Compound	Space group	System	Theory	Theoretical energy band gap [eV]
(100)-oriented PdCu$_8$ surface	I4/mmm	15.3 Å film	PBEsol	0.00
(10$\bar{1}$1)-oriented MgIn$_6$Sn$_2$ surface	P$\bar{3}$m1	8.2 Å film	HSE06	0.00
(11$\bar{2}$0)-oriented BaNiGe$_2$ surface	R$\bar{3}$m	8.1 Å film	v2-sregTM	0.00
Hf6FeSn2	P-62m	-	r2SCAN+rVV10	0.00